Computed values

Sr3Pd13Sb2 (space group P4/mmm) by DFT (r2SCAN) → net spin moment 0.0 μ_B/atom
Ni4SiP (space group Pmc21) by DFT (r2SCAN) → net spin moment 0.0 μ_B/atom
SnO, doped with 10^18.85 cm⁻³ Na, grown at 450 °C with anion share 1 and 10^−2.5 bar of hydrogen, annealed at 275 °C by r²SCAN (remark: hydrogen from H2 or its compound with the anion, whichever gives it the lower chemical potential) → log₁₀(p/cm⁻³) 19.38, thermodynamic supersaturation -0.164 eV
NpLiO4 (space group Cmmm) by r²SCAN+rVV10 → density ρ 7.19 g/cc, formation energy with respect to competing phases 32 meV per atom, cohesion energy 5.57 eV/atom